Calculated properties

ωB97M-V//r2SCAN+rVV10 run on MgF2(110) surface, ligand transfer F* + Ga(CH3)3 → CH3* + GaF(CH3)2, which hands CH3 to a top Mg atom (originally bonded to 5 F), 1.58 nm² cell (remark: not checked against measurements) finished: adsorption energy E_ads prior to reaction, with negative values for exothermic adsorption = -0.99 eV
PW6B95-D3(BJ)//ωB97X-D3(BJ) run on GeH3 + NH3 abstraction channel of the gas-phase GeH4 + NH2 reaction (remark: the same calculation in ωB97M-V missed its lab check on activation energies) finished: enthalpic barrier at 298 K from infinitely separated reactants along the doublet reaction path = 2.2 kJ/mol
r²SCAN run on zinc blende ZnSe, gold at the zinc position (Au_Zn), net spin 1 μB at charge 0 and 0 μB at charge -1 (remark: such barriers missed their lab check, and real ones can be far lower) finished: ΔE_b for electron capture, q = 0 (classical, from potential energy curves along the configuration coordinate) = 1.69 eV, Marcus barrier for electron capture in charge state 0 = 2.17 eV, Marcus barrier for valence-band hole capture by the -1 charge state = 0.18 eV
RPBE run on Cl diffusion along the coincidence interface of Mo(110) with Si-terminated 3C-SiC(111), matched at 6:5 surface cells, rotated by 19.5°, SiC strained by 2.3% and 0.2% (remark: the same calculation in r2SCAN missed its lab check; an idealized interface) finished: E_a along [-111], with any defect formation energy included = 2.28 eV, E_a along [1-12], with any defect formation energy included = 2.72 eV
HSE06 run on Si vacancy near the relaxed Si0.25Ge0.75(001)/SiO2 interface, 1.0 Å into the Si0.25Ge0.75 from interface 1, at a site bonded to 1 Ge + 1 O + 2 Si (remark: one site in one model; one charge is only metastable; includes a wider rearrangement of the stack; its rebonding leaves an atom further out short of a bond; this method missed its lab check; includes rebonding) finished: E_T,vert(+2→+1) − E_V(Si0.25Ge0.75) = -0.40 eV, Franck-Condon shift in the final state of the +2 → +1 charge transition = 0.35 eV, configuration coordinate displacement ΔQ for the +2/+1 transition = 19.1 amu^½ Å
RPBE on r2SCAN geometries run on HfB2 (P6/mmm), Ti dissolved, rich limits set by the pure elements or spontaneous vacancies, ignoring other compounds (remark: the same calculation in r2SCAN missed its lab check; may not be converged with the cell's size; this route is in doubt) finished: equilibrium activation energy for diffusion by the Hf vacancy mechanism, relative to its most stable site (Hf-rich limit) = 10.35 eV, equilibrium activation energy for diffusion by the Hf vacancy mechanism, relative to its most stable site (B-rich limit) = 7.42 eV
PBEsol ΔSCF on r2SCAN geometries run on zinc blende GaAs, zinc–boron complex (Zn_Ga–B_Ga), charge -1, atom: Zn with 4 As at 2.44 to 2.47 Å, part of the defect (remark: such values missed their lab check, which had only other elements; one k-point can split like atoms by about 0.3 eV) finished: Zn 2p core-level binding energy shift relative to substitutional Zn on the Ga site in charge state -1 = 0.02 eV
r2SCAN+rVV10//rev-vdW-DF2 run on dissociation of adsorbed SiI3CH3 into adsorbed CH3 and SiI3 on the Si-terminated Mo5Si3(110) surface (remark: the same calculation in rev-vdW-DF2 missed its lab check; only an estimate, as no saddle converged) finished: activation energy from the adsorbed reactant = 0.67 eV, transition-state energy referenced to the vapor-phase reactant = -0.21 eV
r²SCAN run on Si2N2O (Cmc21), Ag_i diffusion, path: the lowest for long-range travel along one line, charge 0 (remark: the supercell may bias an open shell's anisotropy; not checked against measurements) finished: strain derivative of the migration barrier for biaxial strain in the (001) plane (tensile positive) = -53 meV/%, slope of the hopping barrier versus tensile strain for uniaxial loading along [100] = -7 meV/%
binary-encounter-Bethe (BEB) theory on G0W0 levels//ωB97X-D3(BJ) run on gaseous W(CO)2(NO), name: dicarbonyl(nitrosyl)tungsten (remark: not checked against measurements) finished: electron-impact TICS at 8 eV = 0.121 Å², electron-impact TICS at 10 eV = 1.02 Å², electron-impact TICS at 12 eV = 2.11 Å², electron-impact TICS at 15 eV = 3.49 Å², electron-impact TICS at 20 eV = 6.64 Å², electron-impact TICS at 30 eV = 11.2 Å²
r²SCAN run on amorphous In-Ga oxide (In:Ga = 1:2), Ga atom (bonded to 4 O; 2.88 Å from the defect) at interstitial H (charge +1; as a hydroxyl; nearest metals Ga at 2.4 Å, Ga at 2.5 Å, In at 2.6 Å, Ga at 2.9 Å and In at 3.3 Å) (remark: such values missed their lab check; a learned potential made the glass; includes a lasting rearrangement of the glass) finished: gallium-71 quadrupolar coupling C_Q = 17.8 MHz, quadrupolar asymmetry parameter η_Q = 0.66
HSE06 run on C on Ga's site with added H near the interface of Si3N4 on the polar faces of GaN, 0.5 Å into the GaN from interface 1, the Ga face, (0001), of GaN against Si3N4 (remark: one site in one model; includes a wider rearrangement of the stack; not checked against measurements) finished: H trapping energy relative to the H interstitial 4.9 Å into GaN (positive = bound), E_F = E_C of GaN = 2.69 eV
optB88-vdW on rev-vdW-DF2 geometries run on bare Ni(111), ordered monolayer of the amine C18H39N (R-NH2 → RNH2*, R = octadecyl), 3.85 molecules per nm², 1 per cell (remark: not checked against measurements) finished: reaction energy per molecule relative to the uncoated surface and gas-phase molecules (negative = favorable) = -2.85 eV
r2SCAN+rVV10 run on saturated AlN(10-10) with one Al–OH bond per topmost Al and one N–H bond per topmost N, gain peak (mostly the N-H stretch of hydrogen-bonded NH bonded to three Al) in the infrared difference spectrum (after less before, reacting groups only, field normal to the surface, 20 cm-1 line width) of the step O-H* + HfCl4 → O-HfCl3* + HCl, 0.9 nm² cell (remark: the product may have lower forms) finished: harmonic vibrational frequency = 3279 cm^-1
collision theory for hard spheres 5 Å across run on gas-phase OA reaction Rh(hfac)(CO) + SiH2Cl2 ⟶ RhH(SiHCl2)(hfac)(CO), hfac: hexafluoroacetylacetonate (remark: not checked against measurements; no saddle was found, and the real rate may be far lower; may be far slower at low pressure; a second search found a slower path, over a saddle) finished: log10 of the upper-bound bimolecular rate constant in cm³/(molecule·s) at 100 °C (high-pressure limit) = -9.6, log10 of the upper-bound bimolecular rate constant in cm³/(molecule·s) at 200 °C (high-pressure limit) = -9.5, log10 of the upper-bound bimolecular rate constant in cm³/(molecule·s) at 300 °C (high-pressure limit) = -9.5, log10 of the upper-bound bimolecular rate constant in cm³/(molecule·s) at 400 °C (high-pressure limit) = -9.5
r2SCAN+rVV10 run on hydroxylated β-Ga2O3(010) facet with 5.8 terminal OH and 5.8 bridging OH per square nanometre, reaction O-H* + SiH3(NiPr2) → O-SiH3* + HNiPr2 (first ligand exchange), 1.37 nm² cell (remark: this method missed its lab check on barriers; other bonds change too) finished: energy barrier relative to the adsorbed reactants = 0.37 eV, relative energy of the TS (separated reactants = 0) = -0.47 eV, activation barrier for the reverse reaction, starting from the adsorbed products = 0.76 eV, overall barrier for reaction and desorption, taken as the largest uphill energy difference from any earlier to any later state = 0.54 eV
HSE06 run on 3C-SiC, nitrogen–boron complex (N_C–B_C), 3C polytype, charge +1, spin 1/2, about Cs symmetry, nucleus: Si with 3 C at 1.87 to 1.90 Å and 1 B at 1.98 Å, 1.98 Å from the atom with the most spin, mean of 2 alike finished: net unpaired spin inside the atomic Voronoi polyhedron = 0.080 electrons, PAW-sphere s spin population of the atom = 0.003 electrons, atomic p spin population ρ_p (PAW sphere) = 0.046 electrons, N_d↑ − N_d↓ in the atom's PAW sphere = 0.013 electrons
RPBE//rev-vdW-DF2 run on decomposition of surface-bound CH3CH2I to surface-bound CH3CHI and H on Rh(111) with 9.9 coadsorbed CO per nm², 1.01 nm² cell finished: transition-state energy referenced to the vapor-phase reactant = 2.58 eV
B2GP-PLYP-D3(BJ)//ωB97X-D3(BJ) run on gas-phase dissociation Ru(acac)2(cod) → Ru(acac)2 + cod, acac: acetylacetonato, cod: 1,5-cyclooctadiene (remark: not checked against measurements) finished: bond dissociation energy D_0 = 2.56 eV
r2SCAN on r2SCAN+rVV10 geometries run on OH-terminated m-ZrO2(-111) (4.5 bridging OH nm⁻²), surface O atom (bonded to H and Zr, and to Al of the adsorbate; 0.9 Å above the adsorbate-free surface's top heavy atom) beside intact adsorbed AlEt3, coverage 0.75 per nm² (remark: a bond of the surface opens) finished: Bader effective charge of oxygen in the ground state = -1.41 e, atoms-in-molecules (AIM) charge on O with the core vacancy present and its charge counted = -0.95 e
G0W0@ωB97X-D3(BJ)//ωB97X-D3(BJ) run on gaseous SiH2Ph, name: dihydrido(phenyl)silicon (remark: not checked against measurements) finished: binding energy of occupied level 13 counted down from the HOMO, degenerate levels counted once = 16.5 eV, binding energy of occupied level 14 counted down from the HOMO, degenerate levels counted once = 16.7 eV, binding energy of occupied level 15 counted down from the HOMO, degenerate levels counted once = 17.8 eV, binding energy of occupied level 16 counted down from the HOMO, degenerate levels counted once = 19.7 eV, binding energy of occupied level 17 counted down from the HOMO, degenerate levels counted once = 23.6 eV, binding energy of occupied level 18 counted down from the HOMO, degenerate levels counted once = 26.4 eV
rev-vdW-DF2 run on the reaction CH2N* → CH2* + N* on Mo/Si-terminated tetragonal MoSi2(110) (remark: not checked against measurements) finished: reaction energy relative to isolated adsorbed species, without coadsorbate interactions = -0.39 eV
HSE06 on r2SCAN+rVV10 geometries run on P42/nmc-phase ZrO2 whose cation sites are 3.12% Zn and whose O sites are 1.56% vacant, the vacancies compensating the dopant, clamped to the polar phase's (111) plane at 0% biaxial strain, in its own lowest orientation, one quasi-random Zr31ZnO63 cell (remark: the same calculation in r2SCAN+rVV10 missed its lab check) finished: total energy difference with respect to the Pca2_1 ferroelectric film = 18.6 meV per formula unit
B3LYP-D4/C-PCM with no outer waters run on [Zn(C2H2N3)(C2H3N3)(H2O)4]+ in water, octahedral, singlet, ligand bound by 2 ring N, protonated at ring N; ligand, in any protonation state: 1,2,4-triazole finished: maximum harmonic vibrational wavenumber = 3830 cm^-1